Calculated properties

hydroxylated (101) face of α-cristobalite SiO₂ with 4.9 OH nm⁻² present as single silanols, band of the bend of OH bonded to Si (mixed with the motion of the slab's own bonds; Si-O stretch of OH bonded to Si; the higher in wavenumber of 2 such; 3 modes per cell) at the reacting site before the step O-H* + Mo(NtBu)2(NMe2)2 → O-Mo(NtBu)2(NMe2)* + HNMe2, 1.6 nm² supercell / r2SCAN+rVV10 (remark: such values missed their lab check in r2SCAN+rVV10) / harmonic frequency ω of the band's lowest-frequency mode 955 cm^-1 / ω_harm (highest mode of the band) 983 cm^-1